1. the gas-phase reaction Ru(CO)4(PMe3) → Ru(CO)4 + PMe3: a collision-limit estimate on r²SCAN-D4//PBE0-D3(BJ) (remark: not checked against measurements) maximum possible log10 k∞ at 200 °C, k∞ in s⁻¹ -1.8, maximum possible log10 k∞ at 300 °C, k∞ in s⁻¹ 1.9, maximum possible log10 k∞ at 400 °C, k∞ in s⁻¹ 4.5
2. the gas-phase reaction HfCl3(OSiH3) → HfCl2(OSiH3) + Cl: a collision-limit estimate on ωB97M-V//PBE0-D3(BJ) (remark: not checked against measurements) maximum possible log10 k∞ at 200 °C, k∞ in s⁻¹ -38.9, maximum possible log10 k∞ at 300 °C, k∞ in s⁻¹ -29.1, maximum possible log10 k∞ at 400 °C, k∞ in s⁻¹ -22.2